Computed values

Calculations on FeBiNa₂O₄ (P2/m, #10) (same cell size and shape as Na₂TlFeO₄) with GGA-PBEsol (remark: doubtful) yield an electron band mass of 2.90 m₀.

Calculations on ZnSiO₃ ilmenite (uniaxial strain ε = +1.2% along [0001]) with r²SCAN yield an electron band mass of 0.36 m₀.

Calculations on GaInS₃ (Cmc2₁, #36) (under biaxial strain of -1.2% in the (010) plane) with r2SCAN+rVV10 yield an electron band mass of 0.25 m₀.

With GGA-PBEsol, we obtain for SnGa4S7 (Pc) (-1% biaxial strain in the (001) plane) an electron band mass of 0.38 m₀.

Calculations on VPO5 (P42/mbc) with r2SCAN+D3(BJ) yield an electron band mass of 2.90 m₀.

With HSE06, we obtain for IrNaCs₂Cl₆ (Fm3̄m, #225) an electron band mass of 0.64 m₀.

With rVV10, we obtain for C₂H₉N₅S₇ (P1̄, #2) (remark: doubtful) an electron band mass of 3.39 m₀.

With r²SCAN, we obtain for Al₄SrBaO₈ (P1, #1) an electron band mass of 0.44 m₀.

Calculations on CsAsH₄ (C2, #5) with GGA-PBEsol yield an electron band mass of 0.43 m₀.

With r2SCAN+D3(BJ), we obtain for ScLuH₂Br₄ (P6̄2m, #189) an electron band mass of 1.91 m₀.

With r²SCAN, we obtain for SnWO5 (C2) (+3% uniaxial strain along [010]) an electron band mass of 1.37 m₀.

With vdW-DF2, we obtain for monoclinic CBr4 (C2/c) an electron band mass of 2.93 m₀.

Calculations on HgBaKSb (P4̄3m, #215) with TASK (remark: doubtful) yield an electron band mass of 1.21 m₀.

Calculations on Na2Ba2UO2S4 (P-1) (+3.6% uniaxial strain along [001], other dimensions held) with GGA-PBEsol (remark: doubtful) yield an electron band mass of 6.71 m₀.

Calculations on PtSr₂O₄ (Cmmm, #65) with GGA-PBEsol yield an electron band mass of 1.61 m₀.

With r²SCAN, we obtain for Na₂CsAs (Pmmn, #59) an electron band mass of 0.15 m₀.

Calculations on Sr3V2O8 (R-3m) (+1.5% uniaxial strain along [1-100]) with GGA-PBEsol (remark: doubtful) yield an electron band mass of 1.98 m₀.

With r2SCAN+D3(BJ), we obtain for C₁₂H₆N₂O₂S₂ (P2₁/c, #14) (remark: doubtful) an electron band mass of 3.06 m₀.

Calculations on GaAl₃N₃P (Cm, #8) with GGA-PBEsol (remark: doubtful: the gap is so narrow that the bands may be inverted) yield an electron band mass of 0.23 m₀.

Calculations on ZrHfMg₂N₄ (P2/m, #10) with r²SCAN (remark: doubtful) yield an electron band mass of 0.37 m₀.

Calculations on Pb₂Hg₂KRb₃ (Pm, #6) with r²SCAN (remark: doubtful: the gap is so narrow that the bands may be inverted) yield an electron band mass of 0.80 m₀.

With HSE06+D3(BJ), we obtain for ZrLi₂Br₆ (P3̄1m, #162) (remark: doubtful) an electron band mass of 2.51 m₀.

Calculations on GeBr₄ (I4̄2m, #121) with r2SCAN+D3(BJ)-ATM (remark: doubtful) yield an electron band mass of 1.72 m₀.

With HSE06, we obtain for ZrGeO₄ (I4₁/a, #88) an electron band mass of 0.98 m₀.